{"compound": "ordered Si0.375Ge0.625", "space_group": "P-43m", "system": "biaxially strained by +0.5% in the (001) plane", "method": "GFN1-xTB (tight binding)", "volume [Å³/atom]": 23.5}
{"compound": "WPb2", "space_group": "P6222", "method": "GGA-PBE", "heat of formation [eV atom⁻¹]": 1.09}
{"compound": "WFeCu2Sb2", "space_group": "P4mm", "system": "+3% [110] uniaxial strain", "method": "GGA-PBE", "magnetic moment per atom [μB/atom]": 0.00}
{"compound": "ScGaS3", "space_group": "P3m1", "system": "at 0.5 GPa", "method": "GW (G₀W₀@PBEsol)", "theoretical min. direct gap [eV]": 2.443}
{"compound": "Ni2CoIn3", "space_group": "Cmmm", "method": "PET-OMat-S (machine-learned potential)", "lowest optical phonon frequency at Γ (imaginary shown as negative) [1/cm]": 73.72}
{"compound": "Mg2CdZnSe4", "space_group": "Pm", "system": "+2% [100] uniaxial strain", "method": "GGA-PBE", "lattice parameter a [Å]": 7.050, "lattice constant b [Å]": 4.205, "cell length c [Å]": 7.282, "crystallographic density Dx [g cm⁻³]": 4.172, "average distance from each atom to its closest neighbor [Å]": 2.560, "shortest Se nearest-neighbour distance [Å]": 2.508}
{"compound": "Na3VO4", "space_group": "I-42m", "method": "DFT-LDA", "remark": "without LO-TO splitting", "highest phonon wavenumber at q = 0 (without LO–TO splitting) [1/cm]": 840}
{"compound": "GaAlO3", "space_group": "Cm", "system": "+1% [001] uniaxial strain", "method": "GGA-PBEsol", "d_max from Ga to its first coordination shell [Å]": 2.051, "⟨ε⊥⟩ [%]": -0.338}